With HSE06 ΔSCF on r²SCAN+rVV10 geometries, we obtain for a C atom (in C16H41N4Nb; bonded to 2 H, N and C; C-N 1.46 Å, C-C 1.53 Å; one of 5 alike) of reacted Nb(NtBu)(NEt2)3 (turned into C16H41N4Nb (with H2 from the slab, on O)) on SiO2(101) (α-cristobalite, single SiOH: 4.9 nm⁻²) (surface coverage 0.61 nm⁻²) (remark: not checked against measurements; other products may be lower) a core-level C 1s binding-energy shift (relative to C bonded to 2 H, N and C in gaseous Nb(NtBu)(NEt2)3, a mean over 6 such atoms) of 0.77 eV. With PBEsol ΔSCF on r²SCAN+rVV10 geometries, we obtain for a C atom (in C9H21O3Ti; bonded to H, O and 2 C; one of 3 alike) of the adsorbed product of the step O-H* + Ti(OiPr)4 → O-Ti(OiPr)3* + iPrOH on hydroxylated monoclinic HfO2(001), with 7.6 bridging OH per nm² (coverage 0.95 per nm²) (remark: not checked against measurements; the product may have lower forms) a core-level C 1s binding-energy shift (relative to C bonded to H, O and 2 C in gaseous Ti(OiPr)4) of -0.36 eV.